DFT results

1. BiRuO₃ (space group R3c, #161), +2.4% [0001] uniaxial strain, lateral dimensions fixed: GGA-PBEsol density of states within about 0.2 eV of the Fermi level 0.669 states/eV per atom, energy relative to the unstrained cell 3.564 meV/atom, uniaxial stress, positive in tension 4.157 GPa
2. VWO₅ (space group I4mm, #107), same cell size and shape as GeWO₅: GGA-PBE density of states within about 0.2 eV of the Fermi level 0.318 states/eV per atom
3. YPt₂InP (space group P4/nmm, #129), pressure: 15 GPa: DFT-LDA density of states within about 0.2 eV of the Fermi level 0.513 states/eV per atom
4. costibite CoSbS (space group Pmn2₁, #31), pressure: 7.5 GPa: DFT-LDA density of states within about 0.2 eV of the Fermi level 0.165 states/eV per atom